formula, space group, functional, remark, bulk elastic modulus [GPa]
La2Ru2GeSi, P4mm, PET-MAD-S 1.6 (machine-learned potential), -, 58
NaCd2InSe4, I-42m, PET-MAD-S 1.6 (machine-learned potential), -, 39
BaSrIn2O6, Fm-3m, HSE06, -, 123
Fe4AlGe3, "Im-3m, No. 229", PBEsol, -, 210
CaLuGaSi, Amm2, PBEsol, -, 67
Y3SnC, Pm-3m, PBEsol, -, 89
Hf2WIn, "P4/mmm, No. 123", PET-OMat-S (machine-learned potential), -, 121
Cd4SnSe5, "I4/mmm, No. 139", PBEsol, -, 67
InAl4N5, "R3m, No. 160", PET-OMat-S (machine-learned potential), -, 172
Nb8Ag, "I4/mmm, No. 139", PET-OMat-S (machine-learned potential), -, 163
Mg2LaYNi4Ga4, "C2/m, No. 12", PBEsol, -, 94
Hf2PdN, P63/mmc, PET-MAD-S 1.6 (machine-learned potential), -, 177
Cs2MgGeTe4, "I-42m, No. 121", PET-OMAD-S (machine-learned potential), -, 18
AlAsGeSe, P3m1, optB88-vdW, -, 32
Fr2RbBiF6, Fm-3m, HSE12, -, 27
ZrPt3S3Se5, "Pm, No. 6", PET-OMAD-S+D3(BJ) (machine-learned potential), doubtful: it relaxed to a cell whose proportions differ from the given one's by over 8%, 63